| formula | symmetry | method | remark | enthalpy of mixing ΔH_mix from the Pmn21 end members LaAlSe2 and LaAlS2 [meV/atom] |
|---|---|---|---|---|
| AlLaSSe | Pm | AM05 | doubtful: the cell and its end members may not have kept one structure | 16.99 |